{"formula": "Zr5Cu3", "sg": "P4/mmm, #123", "xc": "LDA", "calculated band gap [eV]": 0.00}